{"compound": "Mg3HgZn2Te6", "space_group": "P3m1", "method": "LDA", "electron effective mass m* [m0]": 0.09}
{"compound": "Mg2HgZn2O5", "space_group": "R3m", "method": "r2SCAN", "electron effective mass m* [m0]": 0.20}
{"compound": "MgTiN2", "space_group": "Pmmn", "method": "r2SCAN", "remark": "doubtful", "electron effective mass m* [m0]": 0.43}
{"compound": "In2ZrF6", "space_group": "P-3m1", "method": "optB88-vdW", "electron effective mass m* [m0]": 0.65}